Calculated properties

When a-Si–Y–B–O (25.5 at.% Si, 7.7 at.% Y, 1.7 at.% B and 65.1 at.% O) is calculated with r²SCAN with HSE06's shift (remark: a learned potential made the glass), the calculated Tauc band gap is 6.640 eV and the index of refraction at 633 nm is 1.578.

We ran r²SCAN with HSE06's shift on a-Al–Hf–Si–O–N (26.2 at.% Al, 10.4 at.% Hf, 5 at.% Si, 35 at.% O and 23.4 at.% N) (remark: a learned potential made the glass) and found that its calculated Tauc band gap is 4.259 eV and its index of refraction at 633 nm is 1.990.

We ran r²SCAN with HSE06's shift on a-AgGeSiSe (atomic ratio Ag:Ge:Si:Se = 12:26:25:37) (remark: a learned potential made the glass; this method failed a lab check: Tauc gap, between like materials) and found that its calculated Tauc band gap is 0.421 eV.

We ran r²SCAN with HSE06's shift on a-Si–Ge–O (22 at.% Si, 11.3 at.% Ge and 66.7 at.% O) (remark: a learned potential made the glass) and found that its calculated Tauc band gap is 5.375 eV and its index of refraction at 633 nm is 1.527.

When a-In–Zn–W–O (24.9 at.% In, 6.8 at.% Zn, 6 at.% W and 62.3 at.% O) is calculated with r²SCAN with HSE06's shift (remark: a learned potential made the glass), the calculated Tauc band gap is 3.126 eV and the index of refraction at 633 nm is 2.106.

We ran r²SCAN with HSE06's shift on a-Si–B–O–N (37.3 at.% Si, 3.7 at.% B, 17.1 at.% O and 41.9 at.% N) (remark: a learned potential made the glass) and found that its calculated Tauc band gap is 4.785 eV and its index of refraction at 633 nm is 1.902.

When a-Ta–Bi–La–Zr–O (20.6 at.% Ta, 4.4 at.% Bi, 3.8 at.% La, 2.5 at.% Zr and 68.8 at.% O) is calculated with r²SCAN with HSE06's shift (remark: a learned potential made the glass), the calculated Tauc band gap is 4.453 eV and the index of refraction at 633 nm is 2.154.

We ran r²SCAN with HSE06's shift on a-SiS (atomic ratio Si:S = 33:67) (remark: a learned potential made the glass; this method failed a lab check: Tauc gap, between like materials) and found that its calculated Tauc band gap is 3.619 eV.

When a-Zr–Al–Hf–O (14.1 at.% Zr, 12 at.% Al, 9.2 at.% Hf and 64.7 at.% O) is calculated with r²SCAN with HSE06's shift (remark: a learned potential made the glass), the calculated Tauc band gap is 5.368 eV and the index of refraction at 633 nm is 2.014.

We ran r²SCAN with HSE06's shift on amorphous Hf75Si9Zr9Ta7 oxide (remark: a learned potential made the glass) and found that its calculated Tauc band gap is 5.216 eV and its index of refraction at 633 nm is 2.069.

We ran r²SCAN with HSE06's shift on amorphous Ta82Nb18 oxide (remark: a learned potential made the glass) and found that its calculated Tauc band gap is 4.470 eV and its index of refraction at 633 nm is 2.119.

When amorphous As35Sb6Te59 is calculated with r²SCAN with HSE06's shift (remark: a learned potential made the glass; this method failed a lab check: Tauc gap, between like materials), the calculated Tauc band gap is 0.571 eV.